Q: What does r2SCAN meta-GGA give for a (100) film of FeCo4Ge (about 15 Å thick (on the ordered crystal's own axes))?
A: The density of states N(E) averaged over approximately EF ± 0.2 eV is 0.845 states/eV per atom, the spin polarization P close to the Fermi level is -62.69 % and the maximum spin magnetic moment on a single atom is 2.850 μB.

Q: What does DFT (PBEsol) give for Li_Mg in tetragonal Ca2MgPt4Al3 (No. 115) (1 of 4 replaced)?
A: The density of states N(E) averaged over approximately EF ± 0.4 eV is 0.400 states/eV per atom.

Task: estimate the HSE06 hybrid DFT result for neutral Li_i in orthorhombic Rb2H2SeO2Cl4 (No. 36) (relative to the pure elements, supercell of 44 atoms) (remark: doubtful: it includes the strain energy of another functional's geometry).
Answer: defect formation enthalpy ΔHf -1.73 eV

Task: estimate the DFT (PBEsol) result for a neutral Ba vacancy in BaTiO3 (Amm2) (30-atom cell) (remark: doubtful: the moment doesn't fit the electron count, so bands are partly filled on this k-mesh).
Answer: net spin magnetisation per cell 1.33 μB and maximum spin magnetic moment on a single atom 0.120 μB

Task: estimate the HISS result for the (10-10) surface of trigonal Ag7Cu2 (No. 164) (slab thickness = 9.8 Å).
Answer: WF 4.16 eV

Q: What does r2SCAN meta-GGA give for rhombohedral SrLa2ZrO6 (No. 146)?
A: The ΔEf is -3.57 eV/atom.

Task: estimate the r²SCAN+SOC result for tetragonal ordered Mg0.5Zn0.5La (No. 123) (remark: doubtful: it includes the strain energy of another functional's geometry).
Answer: ΔEf -0.23 eV/atom

In experiments on bulk AuCu3 (phase not stated), the band gap is 0 eV (metallic, no gap).
Q: What does HSE06 hybrid DFT give for the (110) surface of orthorhombic AuCu3 (No. 47) (slab thickness = 6.4 Å)?
A: The calculated band-gap energy is 0.00 eV.